According to PBEsol, CHf₄O [P2/m] has a bulk modulus B of 171 GPa.
According to r²SCAN+D4, AlB₂BaGaO₇ [R3] (+2.4% strain applied along the [112̄0] axis) has a volume per atom of 15.0 Å^3/atom.
At the vdW-DF level, CsF₂H [R3̄m] shows an E_f of -2.46 eV/atom. Experimentally, CsF2H (I4/mcm) has a formation enthalpy of -904.2 kJ/mol (298 K).
According to PBEsol, FeInRh₂ [R3̄m] (ε_biax = +2% in the (0001) plane, all other strains zero) (remark: not the ground state) has a net spin moment of 0.00 μB/atom.
At the LDA level, Ge₂Ni₂PdTi [P4mm] (remark: doubtful: it includes the strain energy of another functional's geometry) shows an E_f of -0.51 eV/atom.
At the MACE-MPA-0 (machine-learned potential) level, K₃Nb₂O₈Sc [P3̄m1] shows an E_f of -2.70 eV/atom.
According to rVV10, rhombohedral Bi₂Se₃ (-4.5% strain applied along the [0001] axis) has a strain energy of 6.999 meV/atom and a σ_uniaxial (tensile > 0) of -1.685 GPa.
According to PET-MAD-S 1.6 (machine-learned potential), ordered ZnS₀.₅Se₀.₅ [P4̄m2] has a volume per atom of 21.1 Å^3/atom.